Simulation summary

Calculations on Sn9Si7 in Cm with DFT-PBEsol yield a d_min(Si–first shell) of 2.412 Å and a d_max from Si to its first coordination shell of 2.640 Å.
With DFT-PBE, we obtain for Ni4GeSi3 in Pm a d_min(Si–first shell) of 2.281 Å and a d_max from Si to its first coordination shell of 2.741 Å.
Calculations on Ti2TaNbSi8 in Pm with DFT-r2SCAN yield a d_min(Si–first shell) of 2.392 Å and a d_max from Si to its first coordination shell of 2.892 Å.
Calculations on GeSiP2 in Cm with DFT-PBEsol yield a d_min(Si–first shell) of 2.313 Å and a d_max from Si to its first coordination shell of 2.434 Å.
Calculations on PdNiSi2 in P21 with DFT-PBEsol yield a d_min(Si–first shell) of 2.387 Å and a d_max from Si to its first coordination shell of 3.061 Å.
Calculations on Ti2V2Si3Ge in Pm with DFT-r2SCAN yield a d_min(Si–first shell) of 2.358 Å and a d_max from Si to its first coordination shell of 2.804 Å.
With DFT-PBEsol, we obtain for HfTi2NiSi4 in Pm a d_min(Si–first shell) of 2.271 Å and a d_max from Si to its first coordination shell of 2.799 Å.
Calculations on IrPtGeSi in Pm with DFT-PBE yield a d_min(Si–first shell) of 2.406 Å and a d_max from Si to its first coordination shell of 2.925 Å.